Simulation summary

formula & space group & system & theory & remark & result & expt. \\
\hline
Ba2CaPbSe4 & P2/m & - & r2SCAN+rVV10 & - & energy of formation -1.92 eV per atom & - \\
Sc3GeSe2 & Immm & uniaxial strain ∥ [100]: +1.5% & MACE-MPA-0 (machine-learned potential) & - & volume 20.9 Å³ per atom & - \\
ZrWS3Se & P3m1 & - & r2SCAN+rVV10 & - & volume 20.9 Å³ per atom & - \\
TaNbMo6 & P4/mmm & biaxially strained by +1% in the (100) plane & r2SCAN meta-GGA & - & density of states within about 0.2 eV of the Fermi level 0.470 states/eV per atom; energy relative to the unstrained cell 3.834 meV/atom; mean in-plane stress, positive in tension 3.857 GPa & - \\
ZnGaNO & Pmc21 & - & revPBE0 & - & theoretical band gap 3.38 eV & - \\
α-B & R-3m & uniaxial strain ∥ [11-20]: -1.5% & rMS-RPBEl & - & theoretical band gap 1.34 eV & unstrained B (phase not stated): band gap 1.56 eV (indirect, extrapolated to 0 K, optical absorption) \\
InGa3PAs3 & Amm2 & - & r2SCAN meta-GGA & - & lowest optical phonon at the zone centre (negative if imaginary) 48.53 cm⁻¹; mean lattice thermal conductivity at 300 K 19.83 W/(m K); mean lattice thermal conductivity at 300 K with a single isotope of each element 20.03 W/(m K) & - \\
Na8SeS3 & Pm-3m & - & PET-OMat-S (machine-learned potential) & - & energy of formation -1.08 eV per atom & - \\
TiNb4 & Fmmm & - & r2SCAN+SOC & - & density of states within about 0.4 eV of the Fermi level 1.416 states/eV per atom & - \\
CuWSe4 & P2/c & - & DFT (PBEsol) & without LO-TO splitting & top optical phonon 245 cm⁻¹ & - \\
MgIr4Zn2Ga & P4/mmm & - & HSE06 hybrid DFT & - & density of states within about 0.2 eV of the Fermi level 0.251 states/eV per atom & - \\
Ti2Mo2Ru & I4/mmm & - & PET-OMat-S (machine-learned potential) & - & shear modulus (Hill average) 89.49 GPa; Young's modulus (Hill average) 233.9 GPa; elastic constant C11 355.8 GPa; elastic constant C12 126.5 GPa; elastic constant C13 125.7 GPa; elastic constant C33 349.4 GPa & - \\
NaH2N & P-421m & - & rVV10 & - & lowest optical phonon at the zone centre (negative if imaginary) 136.1 cm⁻¹ & - \\
InCdBiBr6 & P312 & - & rev-vdW-DF2 & - & hole mass (harmonic mean over directions) 0.862 m_e; highest zone-centre vibration of the computed cell 144.5 cm⁻¹ & - \\
SrCaPt2Cd & Imm2 & - & HSE06 hybrid DFT & - & density of states within about 0.2 eV of the Fermi level 0.344 states/eV per atom; shear modulus (Hill average) 29.17 GPa; Young's modulus (Hill average) 76.86 GPa; Poisson's ratio (Hill average) 0.317; longitudinal speed of sound in a polycrystal 3.525 km/s; transverse speed of sound in a polycrystal 1.824 km/s & - \\
Pt2CuLi & Pmmm & fixed Pt2CuZn cell & LDA (VWN) & - & density of states within about 0.2 eV of the Fermi level 0.824 states/eV per atom; mean Fermi velocity 3.614 10⁵ m/s & - \\
Ni5Pd & R32 & - & HSE06 hybrid DFT & - & density of states within about 0.2 eV of the Fermi level 0.309 states/eV per atom; spin polarisation near the Fermi level -30.54 %; largest spin moment on one atom 0.968 μB & - \\
BaHBrCl & Pm & biaxially strained by -0.5% in the (001) plane & r2SCAN meta-GGA & - & energy relative to the unstrained cell 0.203 meV/atom & - \\
Tl3TeBr & C2/m & - & HSE06 hybrid DFT & - & theoretical band gap 1.03 eV & - \\
MgHg3TeSe3 & Cm & - & r2SCANh & - & theoretical band gap 0.74 eV & - \\
GaAl3N2P2 & P3m1 & - & DFT (PBEsol) & - & volume 15.3 Å³ per atom & - \\
TiZrSe3Te & P3m1 & - & DFT-LDA & - & density of states within about 0.2 eV of the Fermi level 0.397 states/eV per atom & - \\
ScGaAl2N4 & P3m1 & uniaxial strain ∥ [0001]: +0.5% & PET-OMat-S (machine-learned potential) & - & energy relative to the unstrained cell 0.205 meV/atom; uniaxial stress, positive in tension 1.163 GPa & - \\
NaPtPS2O2 & Ima2 & - & DFT (PBEsol) & doubtful: the cell and its end members may not have kept one structure & energy of mixing from NaPtPS4 and NaPtPO4 in the I4/mcm structure 15.22 meV/atom & - \\
LiZrRhPb & F-43m & on the lattice of LiZrRhSn & DFT (PBEsol) & without LO-TO splitting & top optical phonon 388 cm⁻¹ & - \\
Mg2SnGeN4 & Pc & - & DD-r2SCANH & - & theoretical band gap 3.67 eV & - \\
RbKNb2O6 & R3m & - & r2SCAN meta-GGA & - & energy of formation -2.74 eV per atom & - \\
SrClI & P4/nmm & - & PBEsol+SOC & - & theoretical smallest direct gap 3.549 eV & - \\
InAlBi2 & P-4m2 & fixed InAlSb2 cell & HSE06 hybrid DFT & - & theoretical band gap 0.00 eV & - \\
In3BiPt & Cm & - & DFT-LDA & - & theoretical band gap 0.00 eV & - \\
MgAg6Al & P-6m2 & - & r2SCAN meta-GGA & - & volume 17.0 Å³ per atom & - \\
monoclinic AlNbO4 & C2/m & +3% uniaxial strain along [010], other dimensions held & SevenNet-l3i5 (machine-learned potential) & - & energy relative to the unstrained cell 9.630 meV/atom; uniaxial stress, positive in tension 8.146 GPa & - \\